a 4-layer stack of WSe2 in AbA CaC AbA BaB stacking, sites lettered from the bottom, anions in capitals; HSE06 on r2SCAN+rVV10 geometries (remark: not checked against measurements); mean electrostatic potential at layer 2's atoms minus layer 1's (from the bottom): 51.2 mV; mean electrostatic potential at layer 3's atoms minus layer 2's (from the bottom): -44.4 mV; mean electrostatic potential at layer 4's atoms minus layer 3's (from the bottom): -8.1 mV
H/Ge(100)-(2×1) at 1 ML coverage (one H on each dimerized Ge), band of the C-H stretch of CH3 bonded to N (the lower in wavenumber of 2 such; 2 modes per cell) at the reacting site after the step Ge-H* + SiMe3(NMe2) → Ge-NMe2* + SiHMe3, supercell cross-section 1.3 nm²; rev-vdW-DF2 (remark: not checked against measurements; the product may have lower forms); infrared intensity (per cell, field normal to the surface): 12 km/mol
one Au atom on free-standing monolayer 1T-HfSe2 with two Se vacancies, one in each face and as close as they can be; rev-vdW-DF2 on r2SCAN+rVV10 geometries (remark: the same calculation in r2SCAN+rVV10 missed its lab check; the empty opening is metastable); binding energy (at its deepest site, against the free atom, positive if bound): 4.50 eV; energy relative to the free atom (at the transition state for passing through): -3.62 eV; energy relative to an adatom on the pristine sheet (at its deepest site): -3.06 eV; energy relative to an adatom on the pristine sheet (at the transition state for passing through): -2.17 eV
amorphous InGaZnO4, In atom (bonded to 5 O; to 6 O without the defect; 2.09 Å from the defect) at an O vacancy (charge 0; the missing O was bonded to 3 In and 1 Ga; nearest metals In at 1.5 Å, In at 2.1 Å, Ga at 2.5 Å, In at 2.8 Å and Ga at 3.5 Å); r2SCAN (remark: such values missed their lab check, which had only other elements; a learned potential made the glass); quadrupole coupling C_Q of ¹¹⁵In: 184 MHz; field-gradient asymmetry η: 0.69
PbOF⁺ formation from gas-phase PbOF2 (e⁻ + PbOF2 → PbOF⁺ + F + 2e⁻); ωB97M-V//ωB97X-D3(BJ) (remark: not checked against measurements; a ground state's spin is unsure); thermochemical threshold energy at 0 K: 11.95 eV
reaction Ir(acac)3* → Ir(CH3C(O)CC(CH3)O)(acac)2* + H* on Ir(111) precovered with 1.2 acac per nm², 1.61 nm² cell, acac: acetylacetonate; harmonic transition-state theory on optB88-vdW//rev-vdW-DF2 (remark: the same calculation in rev-vdW-DF2 missed its lab check on clean surfaces' barriers; any barrier to entering the layer is left out; may be too fast, as any rise to the separated fragments isn't counted); log10 of the reaction probability per collision from the gas (300 °C, if the layer doesn't block it): 0.0
an extra Cu atom in borophosphosilicate glass with three B and two P to 14 Si, charge +1, mean over cells; RPA on r2SCAN's orbitals (remark: not checked against measurements; the glass is a bond-switching model; a lower path may be missing; from 1 of 2 cells); change from r2SCAN in the barrier to migrate 10 Å from its lowest site: -0.11 eV
reaction Ti(CH3NCH2)(N(CH3)2)* → Ti(N(CH3)2)* + CH3NCH2* on Si-terminated C49-TiSi2(021) (axes a < c < b); harmonic transition-state theory on RPBE//rev-vdW-DF2; log10 of the forward rate constant in s⁻¹ (200 °C): 4.3; log10 of the forward rate constant in s⁻¹ (300 °C): 6.0; log10 of the forward rate constant in s⁻¹ (400 °C): 7.1; log10 of the backward rate constant in s⁻¹ (300 °C, per site at unit coverages): 4.9
clean (0001) surface of cobalt, bis(ethylcyclopentadienyl)ruthenium adsorbed on a full inhibitor layer of butanethiol (bound by BuSH → C4H9S* + ½ H2; 6.1 per nm²), 1.47 nm² surface unit cell, gas-phase pressure of 10 Pa; transition-state theory on optB88-vdW//r2SCAN+rVV10 (remark: not checked against measurements; with estimated vibrations); log10 of the equilibrium fractional coverage by the intact molecule, ignoring reactions (250 °C): -8.6
reaction [Cd(H2PO4)(H2O)5]⁺(aq) ⇌ [Cd(HPO4)(H2O)5](aq) + H⁺(aq), ligand, in any protonation state: phosphate; PBE0-D3(BJ)/SMD//B3LYP-D4 with 12 explicit outer waters (remark: the same calculation in ωB97M-V/SMD missed its lab check; the method's mean absolute error on like measurements is 2.2 log units); pKa at 25 °C: 4.1
amorphous In-Ga-Zn oxide (In:Ga:Zn = 1:1:2), nearest metal to an H on metal at interstitial H (charge -1); r2SCAN ΔSCF (remark: not checked against measurements; a learned potential made the glass; some sites include a lasting rearrangement of the glass; most sites probably have a lower form); scatter (1σ) of the core-level Ga 2p binding-energy shift (over 5 sites where that is Ga): 0.22 eV; scatter (1σ) of the core-level Zn 2p binding-energy shift (over 14 sites where that is Zn): 0.27 eV
α-cristobalite SiO2(101) with 4.9 single silanols per nm², reaction O-HfCl3* + N2H4 → O-HfCl2(NHNH2)* + HCl (co-reactant's ligand exchange; following O-H* + HfCl4 → O-HfCl3* + HCl; the grafted Hf is bonded to one O and one OH of the surface), 1.63 nm² cell; transition-state theory on r2SCAN+rVV10 (remark: this method missed its lab check on barriers; the products lie above the transition state; the saddle may be that of another motion); log10 of the rate of crossing the barrier in s⁻¹ (from the gas at 1 Torr, per free site, 300 °C): 0.2; log10 of the rate of crossing the barrier in s⁻¹ (from the gas at 1 Torr, per free site, 400 °C): 0.4; log10 of the rate constant of crossing the barrier in s⁻¹ (from the adsorbed state, 100 °C): -6.8; log10 of the rate constant of crossing the barrier in s⁻¹ (from the adsorbed state, 200 °C): -2.4; log10 of the rate constant of crossing the barrier in s⁻¹ (from the adsorbed state, 300 °C): 0.4; log10 of the rate constant of crossing the barrier in s⁻¹ (from the adsorbed state, 400 °C): 2.4